crystal & space group & system & method & remark & result \\
\hline
TiPdSi2 (titanium palladium silicide) & Pmc2_1, #26 & -3.6% uniaxial strain along [001] & DFT-r2SCAN & - & D(E) averaged from about 0.2 eV below to about 0.2 eV above EF 0.362 states/eV per atom; strain energy 5.674 meV atom⁻¹; uniaxial stress (tension positive) -3.670 GPa \\
C2GePb5 & R3m, #160 & - & LAK & - & D(E) averaged from about 0.2 eV below to about 0.2 eV above EF 0.279 states/eV per atom \\
CaMgTa2N4 & I-4m2 & - & DFT-PBE & - & D(E) averaged from about 0.2 eV below to about 0.2 eV above EF 0.282 states/eV per atom \\
CMo2NTi2 & I-4m2, #119 & - & DFT-r2SCAN & - & D(E) averaged from about 0.2 eV below to about 0.2 eV above EF 0.801 states/eV per atom \\
Na2LiBiO4 (sodium lithium bismuth oxide) & P-6m2, #187 & - & DFT-PBE & doubtful & D(E) averaged from about 0.2 eV below to about 0.2 eV above EF 0.322 states/eV per atom \\
CGaSnV & P3m1, #156 & - & DFT (LDA) & - & D(E) averaged from about 0.2 eV below to about 0.2 eV above EF 0.631 states/eV per atom; average electron speed at the Fermi level 2.537 10⁵ m/s; spin polarization P close to the Fermi level 12.89 %; maximum local spin moment 0.263 Bohr magnetons \\
MoReSe4 & - & sheet, on the lattice of MoReS4 & DFT (LDA) & - & D(E) averaged from about 0.2 eV below to about 0.2 eV above EF 0.389 states/eV per atom \\
InAlPCl & R3m & on the lattice of AuAlPCl & PBE+D3(BJ) & - & D(E) averaged from about 0.2 eV below to about 0.2 eV above EF 0.126 states/eV per atom \\
GePt2Si & Pmn2_1, #31 & at 5 GPa & TPSS & - & D(E) averaged from about 0.2 eV below to about 0.2 eV above EF 0.229 states/eV per atom \\
HgSbSe2 & R-3m, #166 & - & DFT-PBE & - & D(E) averaged from about 0.2 eV below to about 0.2 eV above EF 0.513 states/eV per atom; average electron speed at the Fermi level 6.649 10⁵ m/s \\
intermetallic NbW4 & C2/m, #12 & - & DFT-PBEsol & - & D(E) averaged from about 0.2 eV below to about 0.2 eV above EF 0.404 states/eV per atom; ħω_p (directional average) 7.218 eV; ⟨ρλ⟩ (orientational average) 8.894 10⁻¹⁶ Ω m² \\
FeCoB2 (iron cobalt boride) & Amm2, #38 & +2% uniaxial strain along [100] & DFT (LDA) & - & D(E) averaged from about 0.2 eV below to about 0.2 eV above EF 0.708 states/eV per atom; average electron speed at the Fermi level 1.868 10⁵ m/s; spin polarization P close to the Fermi level -26.68 %; maximum local spin moment 0.707 Bohr magnetons \\
intermetallic Cu2CdSn & P-6m2, #187 & -1.2% biaxial strain in the (11-20) plane & DFT-PBE & - & D(E) averaged from about 0.2 eV below to about 0.2 eV above EF 0.462 states/eV per atom; average electron speed at the Fermi level 9.515 10⁵ m/s; average in-plane stress (tensile positive) -0.757 GPa \\
intermetallic Pt2In3Ga & P-4m2, #115 & at 1.5 GPa & DFT-PBE & - & D(E) averaged from about 0.2 eV below to about 0.2 eV above EF 0.402 states/eV per atom \\
V4C (vanadium carbide) & Pm-3m, #221 & - & DFT (LDA) & - & D(E) averaged from about 0.2 eV below to about 0.2 eV above EF 1.282 states/eV per atom \\
PbS4SiZn & R3m, #160 & - & DFT (LDA) & - & D(E) averaged from about 0.2 eV below to about 0.2 eV above EF 0.252 states/eV per atom \\
Ba2F3N3Zr2 & P4mm, #99 & -1.5% biaxial strain in the (001) plane & DFT-PBE & doubtful: the k-mesh, or the interpolation on it, may be too coarse & D(E) averaged from about 0.2 eV below to about 0.2 eV above EF 0.134 states/eV per atom \\
intermetallic Fe6GaSn & P-6m2, #187 & spins ferromagnetic & DFT-r2SCAN & - & D(E) averaged from about 0.2 eV below to about 0.2 eV above EF 0.525 states/eV per atom; spin polarization P close to the Fermi level -29.34 %; maximum local spin moment 2.596 Bohr magnetons \\
intermetallic TiWRuCu & P4mm, #99 & - & DFT-r2SCAN & - & D(E) averaged from about 0.2 eV below to about 0.2 eV above EF 0.401 states/eV per atom; average electron speed at the Fermi level 4.074 10⁵ m/s \\
NbVN2 (niobium vanadium nitride) & P3m1, #156 & - & WC & - & D(E) averaged from about 0.2 eV below to about 0.2 eV above EF 0.387 states/eV per atom \\
Hf3Zr2C5 & R-3m & +2% uniaxial strain along [0001] & DFT-PBEsol & - & D(E) averaged from about 0.2 eV below to about 0.2 eV above EF 0.149 states/eV per atom; strain energy 6.221 meV atom⁻¹; uniaxial stress (tension positive) 8.160 GPa \\
In2AlN2As & Imm2 & - & DFT (LDA) & - & D(E) averaged from about 0.2 eV below to about 0.2 eV above EF 0.034 states/eV per atom \\
intermetallic Pd3Au3Sn2 & P-6m2, #187 & on the lattice of Ni3Au3Sn2 & optB86b-vdW & - & D(E) averaged from about 0.2 eV below to about 0.2 eV above EF 0.362 states/eV per atom \\
intermetallic Fe2CoZn & P4/mmm, #123 & - & revPBE & - & D(E) averaged from about 0.2 eV below to about 0.2 eV above EF 0.544 states/eV per atom; average electron speed at the Fermi level 3.518 10⁵ m/s; spin polarization P close to the Fermi level -59.02 %; maximum local spin moment 2.571 Bohr magnetons \\